DFT results

[HISS] O vacancy with added NH near the interface of SiO2 on relaxed Si0.25Ge0.75(001), 0.0 Å into the amorphous SiO2 from interface 1 (remark: one site in one model; shallow levels aren't counted): stable charge across the gap of Si0.25Ge0.75 = 0.00 e